Simulation summary

Calculations on an O atom (neighbours Ga at 1.82 Å (which has 4 O), Ga at 1.94 Å (4 O), Ga at 1.94 Å (5 O); H at 2.29 Å; 2.29 Å from the defect) at an O vacancy with one H 2.2 Å away (charge -1; as H on metal; the missing O was bonded to 2 Ga and 1 Zn; the metals nearest to the vacant site are Ga at 1.4 Å, Ga at 1.6 Å, Zn at 2.4 Å, Ga at 2.7 Å and Zn at 3.1 Å) in a-Ga-Zn-O (cation ratio Ga:Zn = 5:1) with LAK ΔSCF on r²SCAN geometries (remark: not checked against measurements; a learned potential made the glass; metals trap two of the electrons; without the cell's charged background, about 0.2 eV higher per unit of positive charge) yield a core-level O 1s binding-energy shift (relative to its element's mean in the defect-free film) of -0.71 eV. Calculations on the Ag–Sn complex (Ag_{Zn}–Sn_{Zn}) in wurtzite ZnO (charge +1, atom: O with 2 Zn at 1.94 Å, 1 Sn at 2.11 Å and 1 Ag at 2.28 Å, 2.1 Å from the defect) with PBEsol ΔSCF on r²SCAN geometries (remark: such values missed their lab check) yield a core-level O 1s binding-energy shift (relative to the perfect crystal) of 0.18 eV. With HSE06 ΔSCF, we obtain for an O atom (bonded to 2 Hf at 1.94 to 1.96 Å with an angle of 136°; 2.5 Å from the defect's centre; 7.0 Å into the amorphous HfO2 from the other interface) at an O vacancy (charge +2; 6.6 Å into the amorphous HfO2 from the interface) in a stack of HfO₂ on (001)-oriented Si (remark: atoms' shifts narrowly missed their lab check; one small model of the interface) a core-level O 1s binding-energy shift (relative to the mean line inside the amorphous HfO2 without the defect) of -0.39 eV. With HSE06 ΔSCF, we obtain for an O atom (bonded to 2 Al at 1.74 to 1.76 Å and 1 Zn at 1.93 Å; bonded to the added Zn; 3.1 Å into the amorphous Al2O3 from the interface) at Zn on Al's site (charge -1; 2.1 Å into the amorphous Al2O3 from the interface) in a stack of a-Al₂O₃ on a-InGaZn₄O₇ (remark: atoms' shifts narrowly missed their lab check; one small model of the interface) a core-level O 1s binding-energy shift (relative to the same atom without the defect) of -1.16 eV. Calculations on an O atom (neighbours Ga at 1.84 Å (which has 4 O), Ga at 1.86 Å (4 O), Zn at 1.96 Å (4 O)) in a-Ga-Zn-O (cation ratio Ga:Zn = 2:1) (defect-free, melt-quenched sample 5) with LAK ΔSCF on r²SCAN geometries (remark: not checked against measurements; a learned potential made the glass) yield a core-level O 1s binding-energy shift (relative to its element's mean in the defect-free film) of 0.18 eV. Calculations on an O atom (of a hydroxyl; neighbours Ga at 1.87 Å (which has 5 O), Zn at 2.05 Å (4 O); H at 1.022 Å; 1.02 Å from the defect) at interstitial H (charge +1; as a hydroxyl; nearest metals Ga at 2.4 Å, Ga at 2.5 Å, Zn at 2.6 Å, Zn at 2.7 Å and Ga at 2.9 Å) in amorphous In-Ga-Zn oxide (In:Ga:Zn = 1:3:6) with LAK ΔSCF on r²SCAN geometries (remark: a learned potential made the glass; without the cell's charged background, about 0.2 eV higher per unit of positive charge) yield a core-level O 1s binding-energy shift (relative to its element's mean in the defect-free film) of 1.33 eV. With PBEsol ΔSCF on r²SCAN+rVV10 geometries, we obtain for an O atom (in OH; bonded to H, and to 3 Ag of the surface) of the adsorbed product of the step H2O → OH* + H* (H2O dissociates at a bond to H) on bare Ag(111) slab (adsorption density 0.87 nm⁻²) (remark: not checked against measurements; the product may have lower forms) a core-level O 1s binding-energy shift (relative to O bonded to 2 H in gaseous H2O, after adding the adsorbate-free surface's work function) of -5.04 eV. With r²SCAN ΔSCF, we obtain for an added O atom (bonded to 1 Ta at 1.77 Å and 1 Al at 1.91 Å with an angle of 168°; 2.0 Å into the amorphous Al2O3 from the electrode's outer plane) at interstitial O (2.0 Å into the amorphous Al2O3 from the electrode's outer plane) in a stack of amorphous Al₂O₃ film with TaN(001) top and bottom electrodes and 4.8 × 10¹⁴ cm⁻² of extra oxygen (remark: atoms' shifts narrowly missed their lab check; one small model of the interface; the stack has a lower, rebuilt form; includes a wider rearrangement of the stack; atoms move off their sites; the shift's zero is unsure by a few tenths of an eV) a core-level O 1s binding-energy shift (relative to the mean line 3 to 5.5 Å from the metal in the amorphous Al2O3 without the defect) of -1.64 eV. Calculations on an O atom (bonded to 2 Si at 1.68 to 1.75 Å and 1 Hf at 2.20 Å; 4.4 Å from the defect's centre; 1.9 Å into the amorphous SiO2 from the SiO2/HfO2 interface nearest the channel's upper face) at an O vacancy (charge +2; 0.6 Å into the amorphous SiO2 from the SiO2/HfO2 interface nearest the channel's upper face) in a stack of HfO2/SiO2 on Si(110) with HSE06 ΔSCF (remark: atoms' shifts narrowly missed their lab check; one small model of the interface; includes a wider rearrangement of the stack) yield a core-level O 1s binding-energy shift (relative to the mean line inside the amorphous SiO2 on the channel's upper face without the defect) of 1.82 eV. Calculations on an O atom (bonded to 1 H at 0.97 Å and 3 Hf at 2.18 to 2.33 Å; bonded to the added H; 3.2 Å into the amorphous HfO2 from the interface) at interstitial H (charge +1; 4.0 Å into the amorphous HfO2 from the interface) in a stack of a-HfO₂ on a-SiO₂ with HSE06 ΔSCF (remark: atoms' shifts narrowly missed their lab check; one small model of the interface; includes a wider rearrangement of the stack) yield a core-level O 1s binding-energy shift (relative to the mean line inside the amorphous HfO2 without the defect) of 2.22 eV. Calculations on an O atom (bonded to 1 W at 1.81 Å, 1 Ga at 1.91 Å and 1 In at 2.34 Å; bonded to the added W; 6.3 Å into the amorphous InGaZnO4 from the other interface) at W on Ga's site with added H (charge +4; 6.8 Å into the amorphous InGaZnO4 from the interface) in a stack of amorphous SiO2 on amorphous InGaZnO4 with r²SCAN ΔSCF on HSE06 geometries (remark: atoms' shifts narrowly missed their lab check; one small model of the interface; includes a wider rearrangement of the stack; an unsure alignment) yield a core-level O 1s binding-energy shift (relative to the same atom without the defect) of 1.95 eV. Calculations on an O atom (bonded to 1 Ga at 1.96 Å, 1 Hf at 2.02 Å and 2 Zn at 2.11 to 2.14 Å; 5.0 Å from the defect's centre; 0.3 Å into the amorphous InGa3Zn2O8 from the interface) at an O vacancy (charge +2; 1.1 Å into the amorphous HfO2 from the interface) in a stack of a-HfO₂ on a-InGa₃Zn₂O₈ with PBEsol ΔSCF on HSE06 geometries (remark: atoms' shifts narrowly missed their lab check; one small model of the interface; includes a wider rearrangement of the stack) yield a core-level O 1s binding-energy shift (relative to the same atom without the defect) of 1.42 eV, an initial-state part of the O 1s shift (relative to the same atom without the defect) of 1.53 eV and a final-state (screening) part of the O 1s shift (relative to the same atom without the defect) of -0.11 eV. Calculations on Ge on La's site next to interstitial H in hexagonal La2O3 (space group P-3m1) (charge +2, atom: O with 5 La at 2.40 to 2.81 Å, 3.6 Å from the defect) with r²SCAN ΔSCF (remark: such values missed their lab check) yield a core-level O 1s binding-energy shift (relative to the same site in the perfect crystal) of -0.08 eV, a core-level O 1s binding-energy shift (relative to the mean over O's sites in the perfect crystal) of -0.35 eV, an initial-state part of the O 1s shift (relative to the same site in the perfect crystal) of -0.17 eV and a final-state (screening) part of the O 1s shift (relative to the same site in the perfect crystal) of 0.09 eV. With PBEsol ΔSCF on r²SCAN geometries, we obtain for the B–H complex (B_{Be}–Hᵢ) in wurtzite BeO (charge 0, atom: O with 1 B at 1.52 Å and 3 Be at 1.67 to 1.73 Å, 1.5 Å from the defect) (remark: such values missed their lab check) a core-level O 1s binding-energy shift (relative to the perfect crystal) of 0.75 eV. Calculations on an O atom (bonded to 1 Zr at 2.05 Å, 2 Hf at 2.08 to 2.20 Å and 1 La at 2.73 Å; bonded to the added La; 2.8 Å into the orthorhombic Hf0.5Zr0.5O2 from the interface) at an O vacancy with 2 La in place of Zr and Hf beside it (charge 0; 0.8 Å into the orthorhombic Hf0.5Zr0.5O2 from the interface) in a stack of o-Hf₀.₅Zr₀.₅O₂(100) on a-SiO₂ with HSE06 ΔSCF (remark: atoms' shifts narrowly missed their lab check; one small model of the interface; the alloy is an ordered stand-in) yield a core-level O 1s binding-energy shift (relative to the mean line inside the orthorhombic Hf0.5Zr0.5O2 without the defect) of -0.24 eV. With HSE06 ΔSCF on r²SCAN geometries, we obtain for La on Zr's site next to interstitial H in HfZrO4 (space group Pc) (polar orthorhombic phase, Hf and Zr in alternate (001) planes, charge 0, atom: O with 1 Hf at 2.02 Å, 1 Zr at 2.07 Å and 1 La at 2.21 Å, 2.2 Å from the defect) (remark: such values missed their lab check) a core-level O 1s binding-energy shift (relative to the same site in the perfect crystal) of -0.27 eV and a core-level O 1s binding-energy shift (relative to the mean over O's sites in the perfect crystal) of -0.51 eV. Calculations on an O atom (in C2H2F3O2; bonded to C, and to Si of the surface) of reacted CF3COOH (turned into C2H2F3O2 (with H from the slab, on Si)) on Si(111), with one H on each top Si atom (coverage 0.87 per nm²) with PBEsol ΔSCF on r²SCAN+rVV10 geometries (remark: not checked against measurements; other products may be lower) yield a core-level O 1s binding-energy shift (relative to O bonded to C in gaseous CF3COOH) of -2.60 eV. With PBEsol ΔSCF on r²SCAN+rVV10 geometries, we obtain for an O atom (bonded to N of the surface; accepting an H bond from O) of reacted O3 (split into O2 (on Si) and H2NO (with NH2 from the slab, with no bond to the surface)) on amorphous Si₂N₂O (NH₂: 1.7 nm⁻², OH: 3.4 nm⁻², NH: 3.4 nm⁻²) (adsorption density 0.85 nm⁻²) (remark: not checked against measurements; one small patch, and a learned potential made the glass; the surface is metastable, as it has a lower form; other products may be lower; less sure, as electrons probably drifted into a level that the hole pulls down) a core-level O 1s binding-energy shift (relative to O bonded to O in gaseous O3) of -3.38 eV. Calculations on an O atom (bonded to C, and to W of the surface) of intact adsorbed RuCpEt(CO)2 on bare W(110) slab (adsorption density 0.88 nm⁻²) with PBEsol ΔSCF on r²SCAN+rVV10 geometries (remark: not checked against measurements) yield a core-level O 1s binding-energy shift (relative to O bonded to C in gaseous RuCpEt(CO)2, after adding the adsorbate-free surface's work function) of -2.82 eV. With PBEsol ΔSCF on r²SCAN geometries, we obtain for an O atom (bonded to 2 Hf at 2.00 to 2.20 Å and 1 Ta at 2.02 Å; 3.7 Å from the defect's centre; 1.8 Å into the monoclinic HfO2(001) from the electrode's outer plane) at Al on Hf's site (3.2 Å into the monoclinic HfO2(001) from the electrode's outer plane) in a stack of TaN(001)/monoclinic HfO₂(001)/TaN(001) (remark: atoms' shifts narrowly missed their lab check; one small model of the interface; the stack has a lower, rebuilt form; includes a wider rearrangement of the stack; atoms move off their sites; the shift's zero is unsure by a few tenths of an eV) a core-level O 1s binding-energy shift (relative to the mean line 3 to 5.5 Å from the metal in the monoclinic HfO2(001) without the defect) of -0.61 eV, an initial-state part of the O 1s shift (relative to the mean line 3 to 5.5 Å from the metal in the monoclinic HfO2(001) without the defect) of -0.54 eV and a final-state (screening) part of the O 1s shift (relative to the mean line 3 to 5.5 Å from the metal in the monoclinic HfO2(001) without the defect) of -0.07 eV. Calculations on an O atom (neighbours Zn at 1.97 Å (which has 4 O), In at 2.10 Å (5 O), In at 2.10 Å (5 O), In at 2.38 Å (4 O); 2.32 Å from the defect) at an O vacancy holding two H (charge 0; as two H on metals; the missing O was bonded to 3 In; nearest metals In at 2.1 Å, In at 2.2 Å, In at 2.2 Å, In at 3.0 Å and In at 3.4 Å) in amorphous mixed oxide of indium, gallium and zinc in the atomic proportions 4:1:1 with r²SCAN ΔSCF (remark: not checked against measurements; a learned potential made the glass) yield a core-level O 1s binding-energy shift (relative to its element's mean in the defect-free film) of 0.29 eV. Calculations on an O atom (bonded to 1 Ti at 1.85 Å and 2 Al at 1.98 to 2.00 Å; bonded to the added Ti; 3.9 Å into the amorphous Al2O3 from the electrode's outer plane) at Ti on Al's site (2.2 Å into the amorphous Al2O3 from the electrode's outer plane) in a stack of amorphous Al₂O₃ film with TiN(001) top and bottom electrodes and 5.2 × 10¹⁴ cm⁻² of extra oxygen with PBEsol ΔSCF on r²SCAN geometries (remark: atoms' shifts narrowly missed their lab check; one small model of the interface; the stack has a lower, rebuilt form) yield a core-level O 1s binding-energy shift (relative to the same atom without the defect) of 0.17 eV, an initial-state part of the O 1s shift (relative to the same atom without the defect) of 1.02 eV and a final-state (screening) part of the O 1s shift (relative to the same atom without the defect) of -0.85 eV. With HSE06 ΔSCF on r²SCAN geometries, we obtain for the Hf–Si complex (Hf_{Y}–Si_{Y}) in cubic Y₂O₃ (charge 0, on the Y site with 6 O at 2.25 to 2.33 Å, atom: O with 1 Hf at 2.05 Å and 2 Y at 2.17 to 2.19 Å, 2.1 Å from the defect) (remark: such values missed their lab check) a core-level O 1s binding-energy shift (relative to the perfect crystal) of -0.36 eV. Calculations on an O atom (bonded to C and Hf; accepting an H bond from O; one of 4 alike) of intact adsorbed Hf(OEt)4 on hydroxylated α-Al₂O₃(0001) slab carrying 15.3 bridging OH groups per square nanometer of surface (adsorption density 0.73 nm⁻²) with r²SCAN ΔSCF on r²SCAN+rVV10 geometries (remark: not checked against measurements) yield a core-level O 1s binding-energy shift (relative to O bonded to C and Hf in gaseous Hf(OEt)4, a mean over 4 such atoms) of -0.83 eV, an initial-state part of the O 1s shift (relative to O bonded to C and Hf in gaseous Hf(OEt)4, a mean over 4 such atoms) of 0.05 eV and a final-state (screening) part of the O 1s shift (relative to O bonded to C and Hf in gaseous Hf(OEt)4, a mean over 4 such atoms) of -0.88 eV.